CaSn3O4, two-dimensional crystal, ε_biax = +3% in plane
functional: HSE06@PBE
remark: doubtful
ionization energy: 5.64 eV

WS2, sheet
functional: hybrid DFT (HSE06)
ionization energy: 6.25 eV

ordered W0.5Mo0.5SSe, two-dimensional crystal
functional: DFT (PBE)
ionization energy: 5.47 eV

As2Te3, sheet, +1.5% uniaxial strain along a shortest lattice vector
functional: DFT (r2SCAN)
ionization energy: 4.94 eV

WMoTe4, sheet
functional: DFT (PBEsol)
ionization energy: 4.82 eV

ScGe2SbSe5, two-dimensional crystal, ε_biax = -1.5% in plane
functional: DFT (PBEsol)
remark: doubtful
ionization energy: 4.64 eV

GeSb2Se2Te2, two-dimensional crystal, uniaxially strained in-plane by +1%, normal to a shortest lattice vector
functional: DFT (LDA)
remark: doubtful
ionization energy: 4.60 eV

Pt3TeS2Se3, sheet, +2% biaxial strain in its plane
functional: rSCAN
ionization energy: 5.94 eV

ordered PtSe0.25S1.75, two-dimensional crystal, ε_biax = +1% in plane
functional: DFT (PBE)
remark: doubtful
ionization energy: 6.32 eV

In4TeSe2S, sheet
functional: hybrid DFT (HSE06)
remark: doubtful
ionization energy: 6.25 eV

GeS, sheet, -0.75% uniaxial strain along a shortest lattice vector
functional: PBE+D3
ionization energy: 5.12 eV

Sb2S3, two-dimensional crystal, ε_biax = +0.75% in plane
functional: HSE06@PBE
ionization energy: 5.71 eV

ordered Zr0.5Hf0.5SSe, two-dimensional crystal, with the lattice vectors of ZrPtS2Se2
functional: DFT (PBE)
ionization energy: 5.66 eV

ordered W0.5Mo0.5Se2, two-dimensional crystal, ε_biax = +1.5% in plane
functional: HSE06@PBE
ionization energy: 5.39 eV

InSe, two-dimensional crystal, uniaxial ε = +4% along the shortest lattice translation
functional: DFT (PBEsol)
ionization energy: 5.35 eV

MoS2, sheet, -0.8% uniaxial strain in its plane, at right angles to a shortest lattice vector
functional: DFT (PBEsol)
ionization energy: 5.92 eV

ordered Hf0.75Ti0.25S2, two-dimensional crystal, ε_biax = +1% in plane
functional: DFT (r2SCAN)
ionization energy: 6.66 eV

SrBi2Se4, two-dimensional crystal
functional: HSE06+D3(BJ)
ionization energy: 6.59 eV

ordered In0.5Ga0.5S0.5Se0.5, two-dimensional crystal, ε_biax = -1.5% in plane
functional: DFT (PBEsol)
remark: doubtful
ionization energy: 5.49 eV

ordered In0.5Ga0.5Te, two-dimensional crystal
functional: DFT (PBEsol)
remark: doubtful
ionization energy: 5.28 eV

SnSeS, two-dimensional crystal, ε_biax = +3% in plane
functional: r2SCAN+D3(BJ)-ATM
ionization energy: 6.72 eV

BiInBr6, two-dimensional crystal, ε_biax = +2.4% in plane
functional: hybrid DFT (HSE06)
ionization energy: 7.85 eV

ordered W0.5Mo0.5STe, two-dimensional crystal
functional: vdW-DF-cx
ionization energy: 5.18 eV

HfSeTe, two-dimensional crystal, ε_biax = +6% in plane
functional: hybrid DFT (HSE06)
remark: doubtful
ionization energy: 5.44 eV